We ran DFT-PBEsol on a Sc-on-Al substitution in α-Al$_{2}$O$_{3}$ (defect charge -1, spin magnetic moment 1 μ$_{B}$) and found that its d_Sc–O (3 nearest O) is 2.02 Å and its scandium–oxygen separation for the 4th to 6th closest neighbouring oxygen atoms is 2.19 Å.